Computed values

Within DFT (PBEsol), carbon as an impurity at the asymmetrical 52.2° (3 -4 0)//(2 -11 10) boundary (Σ = 75) in b.c.c. molybdenum (lowest arrangement found, 2.69 solute atoms per nm²) (remark: not checked against measurements) is found to have a segregation energy from its most stable site in bulk Mo (negative if bound) (mean per solute atom) of -2.18 eV.